First-principles data

the aqueous conversion of [Bi(C6H6O7)(H2O)5]⁺ (distorted dodecahedral, singlet, ligand bound by 1 alcohol OH and 2 carboxyl O, protonated at carboxyl O and coordinated alcohol O) to [Bi(C6H6O7)(H2O)4]⁺ (pentagonal bipyramidal, singlet, ligand bound by 1 alcohol OH and 2 carboxyl O, protonated at carboxyl O and coordinated alcohol O) (balanced by liquid water; ligand, in any protonation state: citrate) was studied in LC-ωPBE-D3(BJ)/SMD//B3LYP-D4 with no outer waters (remark: not checked against measurements), where its standard Gibbs energy change at 25 °C equals -3.9 kJ/mol.